MgCd₃S₂Se₂ (space group R3m) by GGA-PBEsol => single-crystal elastic constant C13 38.65 GPa, single-crystal elastic constant C33 87.56 GPa, single-crystal elastic constant C44 14.00 GPa, Voigt-Reuss-Hill Poisson ratio ν_VRH 0.364, isotropic aggregate V_P 4.043 km/s, v_t (polycrystal) 1.868 km/s
CrSnO₄ (space group I4̄m2) by GGA-PBEsol => single-crystal elastic constant C13 139.1 GPa, single-crystal elastic constant C33 241.2 GPa, single-crystal elastic constant C44 28.96 GPa, maximum atom-resolved spin moment 1.803 μB, Voigt-Reuss-Hill Poisson ratio ν_VRH 0.389, isotropic aggregate V_P 6.766 km/s
BaMgBiH (space group P3m1) by GGA-PBEsol => single-crystal elastic constant C13 19.06 GPa, single-crystal elastic constant C33 33.43 GPa, single-crystal elastic constant C44 28.44 GPa, Voigt-Reuss-Hill Poisson ratio ν_VRH 0.212, isotropic aggregate V_P 3.263 km/s, v_t (polycrystal) 1.971 km/s
FeCo5Zn2 (space group I4/mmm) by GGA-PBEsol => single-crystal elastic constant C13 180.7 GPa, single-crystal elastic constant C33 215.6 GPa, single-crystal elastic constant C44 141.6 GPa, maximum atom-resolved spin moment 2.627 μB, Voigt-Reuss-Hill Poisson ratio ν_VRH 0.339, isotropic aggregate V_P 5.653 km/s
Mn2Ga2Si (space group P-3m1) by GGA-PBEsol => single-crystal elastic constant C13 49.06 GPa, single-crystal elastic constant C33 296.7 GPa, single-crystal elastic constant C44 66.79 GPa, maximum atom-resolved spin moment 1.772 μB, Voigt-Reuss-Hill Poisson ratio ν_VRH 0.296, isotropic aggregate V_P 5.728 km/s
BaMgAu2 (space group R-3m) by GGA-PBEsol => single-crystal elastic constant C13 28.49 GPa, single-crystal elastic constant C33 63.96 GPa, single-crystal elastic constant C44 18.86 GPa, Voigt-Reuss-Hill Poisson ratio ν_VRH 0.300, isotropic aggregate V_P 2.965 km/s, v_t (polycrystal) 1.585 km/s
CdHgZn₂Te₄ (space group P4̄m2) by GGA-PBEsol => single-crystal elastic constant C13 38.27 GPa, single-crystal elastic constant C33 61.36 GPa, single-crystal elastic constant C44 24.90 GPa, Voigt-Reuss-Hill Poisson ratio ν_VRH 0.325
Fe₆PtPdNi₂ (space group P4mm) by GGA-PBEsol => single-crystal elastic constant C13 171.3 GPa, single-crystal elastic constant C33 265.9 GPa, single-crystal elastic constant C44 108.2 GPa, maximum atom-resolved spin moment 2.850 μB, Voigt-Reuss-Hill Poisson ratio ν_VRH 0.319
MgZn4S4Te (space group R3m) by GGA-PBEsol => single-crystal elastic constant C13 40.27 GPa, single-crystal elastic constant C33 119.6 GPa, single-crystal elastic constant C44 21.85 GPa, Voigt-Reuss-Hill Poisson ratio ν_VRH 0.319, isotropic aggregate V_P 4.934 km/s, v_t (polycrystal) 2.545 km/s
EuZnSbF (space group P4/nmm) by GGA-PBEsol => single-crystal elastic constant C13 41.24 GPa, single-crystal elastic constant C33 59.43 GPa, single-crystal elastic constant C44 19.02 GPa, maximum atom-resolved spin moment 6.740 μB, Voigt-Reuss-Hill Poisson ratio ν_VRH 0.331, isotropic aggregate V_P 3.325 km/s
BaSrSe2O8 (space group R-3) by GGA-PBEsol => single-crystal elastic constant C13 33.40 GPa, single-crystal elastic constant C33 49.78 GPa, single-crystal elastic constant C44 30.73 GPa, Voigt-Reuss-Hill Poisson ratio ν_VRH 0.315
FeCo₃Ni₈ (space group P3̄1m) by r²SCAN => single-crystal elastic constant C13 120.7 GPa, single-crystal elastic constant C33 403.5 GPa, single-crystal elastic constant C44 79.49 GPa, maximum atom-resolved spin moment 3.104 μB, Voigt-Reuss-Hill Poisson ratio ν_VRH 0.309, isotropic aggregate V_P 6.168 km/s